First-principles data

Calculations on the tetragonal CaRuCoSi2 (1 0 0) surface (space group I-4m2) (8.0 Å film) with WC yield a density of states within about 0.2 eV of the Fermi level of 0.677 states/eV per atom.